{"formula": "wurtzite MgS", "xc": "DD-r²SCANH", "excess of the least direct gap over the band gap by DD-r2SCANH [eV]": 0.00}
{"formula": "Li2MgBr4", "sg": "I4/mmm", "xc": "DD-r²SCANH with spin-orbit coupling", "excess of the least direct gap over the band gap by DD-r2SCANH [eV]": 0.07}
{"formula": "BaAg2SiS4", "sg": "I222", "xc": "DD-r²SCANH with spin-orbit coupling", "excess of the least direct gap over the band gap by DD-r2SCANH [eV]": 0.29}
{"formula": "ScInI6 (scandium indium iodide)", "sg": "R3, rhombohedral", "xc": "DD-r²SCANH with spin-orbit coupling", "excess of the least direct gap over the band gap by DD-r2SCANH [eV]": 0.06}
{"formula": "AlAsSe", "sg": "Pm, monoclinic", "xc": "DD-r²SCANH with spin-orbit coupling", "excess of the least direct gap over the band gap by DD-r2SCANH [eV]": 0.00}
{"formula": "LiZr2N3 (lithium zirconium nitride)", "sg": "C2/c, monoclinic", "xc": "DD-r²SCANH with spin-orbit coupling", "excess of the least direct gap over the band gap by DD-r2SCANH [eV]": 0.31}
{"formula": "Na4Cu2SbP", "sg": "Amm2, orthorhombic", "xc": "DD-r²SCANH with spin-orbit coupling", "excess of the least direct gap over the band gap by DD-r2SCANH [eV]": 0.15}
{"formula": "Na2CdGeO4", "sg": "Pc", "xc": "DD-r²SCANH with spin-orbit coupling", "excess of the least direct gap over the band gap by DD-r2SCANH [eV]": 0.10}